Computed values

## clean GaSb(110) surface, etch step (*F)2GaF2 → the surface without it + GaF3(g) (GaF3 leaving; once the site has reacted with 3 F2), surface unit cell of 1.58 nm²
rev-vdW-DF2//r²SCAN+rVV10 results
remark: not checked against measurements; other bonds change too; the products lie above the transition state; the saddle covers only part of the step
activation barrier: 0.41 eV
overall barrier (largest rise from any state to a later one, desorption included): 1.62 eV

## silicon carbodiimide nitride (Si$_2$CN$_4$) (space group Aea2, orthorhombic), W$_\text{Si}$
HSE06 results
distance from the W atom to its nearest neighbour, N (charge +2): 1.83 Å
displacement of the W atom from the lattice site (charge +2): 0.07 Å
distance from the W atom to its nearest neighbour, N (charge +1): 1.88 Å
displacement of the W atom from the lattice site (charge +1): 0.17 Å
distance from the W atom to its nearest neighbour, N (charge 0): 1.91 Å
displacement of the W atom from the lattice site (charge 0): 0.28 Å

## gallium nitride (GaN), Mg$_\text{Ga}$-Fe$_\text{Ga}$ complex, charge -1, spin 5/2, about Cs symmetry, nucleus: Ga with 4 N at 1.94 to 1.95 Å, 3.18 Å from the atom with the most spin
HSE06 results
remark: the isotropic part lacks core polarization
isotropic ⁶⁹Ga hyperfine coupling a: 6.45 MHz
axial ⁶⁹Ga hyperfine coupling b (A∥ = a + 2b): 0.91 MHz

## bixbyite In2O3 (space group Ia-3), Ga on In's site next to N on O's site, charge 0, spin 1/2, on the In site with 6 O at a mean 2.19 Å, about C1 symmetry, nucleus: In with 5 O at 2.17 to 2.21 Å and 1 N at 2.25 Å, 2.25 Å from the atom with the most spin
r²SCAN on HSE06 geometries results
quadrupole coupling eQVzz/h of ¹¹⁵In: 154 MHz
net spin on the atom (in its Voronoi cell): -0.003 electrons

## dissociative electron capture by TaF$_4$(NiPr$_2$) in the gas phase giving TaF$_4$ + NiPr$_2$⁻
r²SCAN-D4//ωB97X-D3(BJ) results
remark: not checked against measurements
thermochemical threshold energy at 0 K: 3.00 eV

## wurtzite AlN (space group P63mc), C on N's site next to a vacancy of Al, net spin 1 μB at charge -1 and 0 μB at charge -2
r2SCAN results
remark: one charge is never the lowest (negative U); from an extrapolated curve; such barriers missed their lab check, and real ones can be far lower
classical capture barrier from the configuration-coordinate curves (hole capture at charge -2): 1.50 eV

## (0001) face of β-Si$_3$N$_4$ bearing 6.0 NH$_2$ and 6.0 NH per 100 Å², reaction N-H* + BF3 → N-BF2* + HF (first ligand exchange), 1.50 nm² surface cell
HSE06-D3(BJ)//r²SCAN+rVV10 results
remark: not checked against measurements
adsorption energy before reaction (negative if bound): -1.45 eV
reaction energy (from the separated reactants to the separated products): -0.03 eV
reaction energy (from the separated reactants to the adsorbed products, before desorption): -0.26 eV
desorption energy of the gaseous product: 0.23 eV

## adsorbed SiHCl$_3$ on the Si-terminated (111) surface of C54-phase TiSi$_2$ at a N(CH$_3$)$_2$ precoverage of 3.7 nm⁻², 1.36 nm² surface supercell
r²SCAN+rVV10//rev-vdW-DF2 results
remark: the same calculation in rev-vdW-DF2 missed its lab check on clean surfaces
adsorption energy (negative if bound): -0.41 eV